r2SCAN run on TiGeSi [Fdd2] finished: ΔHf = -0.4 eV atom⁻¹
r2SCAN run on TaAuO4 [P2/c] finished: net magnetization = 0.0 μ_B/atom
r2SCAN run on ZrNb3SiS4 [I4/mcm], no spin finished: ΔHf = -1.1 eV atom⁻¹
HSE06 (on a learned potential's structures, which DFT didn't relax again where its forces were small, with any size correction from that potential's own relaxations, and in HSE06's lattice) run on Sc4Ni5Mg10O21 [C2/m], ion: Cu, by: interstitial, directions: 1 finished: HSE06 diffusion barrier for interstitial copper along the most favourable path = 3.65 eV
r2SCAN run on Ir2Sc5O12 [C2/m] finished: D_calc = 6.19 g cm⁻³, cohesive energy = 6.34 eV atom⁻¹, D(EF) = 0.221 per eV per atom
r2SCAN run on NiB [I41/amd] finished: D_calc = 7.30 g cm⁻³, energy relative to competing phases = 20 meV atom⁻¹, cohesive energy = 5.65 eV atom⁻¹, D(EF) = 0.62 per eV per atom; vs observed: NiB (CrB type, Cmcm): density = 7.13 g/cm³
r2SCAN+rVV10 run on Mg25Cs2H52 [I-42m] finished: cell volume per atom = 11 Å^3/atom
HSE06 run on VTiO4 [Pma2] finished: ΔHf = -2.9 eV atom⁻¹
r2SCAN+U run on Mo3Mg9O16 [P2] (remark: the magnetic order is undecided) finished: net magnetization = 0.0 μ_B/atom
r2SCAN run on W5Si3-type pentavanadium trisilicide, (411) surface plane finished: work function = 4.3 eV
r2SCAN run on MnKS2 [C2/m] finished: cell volume per atom = 25 Å^3/atom
r2SCAN run on CdMo6B6 [I-4m2] finished: ΔHf = -0.4 eV atom⁻¹